[PBEsol] TiCu2Al (Fm-3m), Zn substituting for Ti, 1 in 8: density of states within about 0.4 eV of the Fermi energy = 0.419 states/eV per atom
[r2SCAN] Ti2AlC MAX phase, substitutional Mo impurity at the Ti site (Mo_Ti), 1 of 16 replaced: density of states within about 0.4 eV of the Fermi energy = 0.380 states/eV per atom
[HSE06] Sn6CGe5 (P1), Si substituting for Ge (site 5 of 5), 1 in 10: density of states within about 0.4 eV of the Fermi energy = 0.117 states/eV per atom
[LDA] Pt2AgS4 (I41/amd): density of states within about 0.4 eV of the Fermi energy = 0.519 states/eV per atom
[BEEF-vdW] La2NiZn3 (Pmm2), substitutional Cd impurity at the Zn site (Cd_Zn) (next to 1 Ni and 2 Zn), 1 of 12 replaced: density of states within about 0.4 eV of the Fermi energy = 0.872 states/eV per atom
[optB86b-vdW] W2RhCo (I4/mmm), Ru substituting for Co, 1 in 8: density of states within about 0.4 eV of the Fermi energy = 0.643 states/eV per atom
[OFR2] LaAu2GaSi (P4/nmm), neutral Ga antisite on the La site (Ga_La), 40-atom simulation cell: density of states within about 0.4 eV of the Fermi energy = 0.400 states/eV per atom
[mBEEF] CrB-type TaB, substitutional Ag impurity at the Ta site (Ag_Ta), 1 of 14 replaced: density of states within about 0.4 eV of the Fermi energy = 0.249 states/eV per atom